Calculated properties

According to PBEsol, defect chalcopyrite CdGa$_{2}$Te$_{4}$ has an electron effective mass m* of 0.11 m0.

At the GFN1-xTB (tight binding) level, ordered Ge$_{0.7}$Si$_{0.3}$ (R3m) (+3% equibiaxial strain in (0001)) shows a strain-induced change in total energy of 18.12 meV/atom and a mean in-plane stress σ$_{∥}$ (positive = tensile) of 3.842 GPa.